Calculated properties

| formula | system | functional | remark | result |
|---|---|---|---|---|
| one Li atom on free-standing monolayer 1H-MoSe2 with O in place of one Se of the upper face | - | RPBE on r²SCAN+rVV10 geometries | the same calculation in r2SCAN+rVV10 missed its lab check | binding energy at the most stable site, relative to the free atom (positive = bound) 1.60 eV; saddle-point energy for passing through, measured from the free-atom limit 2.10 eV; energy at the global minimum site vs. adatom on the pristine sheet -0.52 eV; relative energy of the pass-through transition state (zero: adatom on pristine sheet) 3.18 eV |
| Si(OEt)4 adsorbed on amorphous SiO2 with 4.1 OH per nm² | adsorbed without dissociation, 0.69/nm² | r²SCAN+rVV10 | one small patch, and a learned potential made the glass; the surface is metastable, as it has a lower form | E_def(surface) 0.20 eV; deformation energy of the adsorbate 0.19 eV; adsorbate-surface interaction energy relative to the deformed fragments -1.90 eV; adsorption energy contribution from nonlocal vdW correlation -0.63 eV |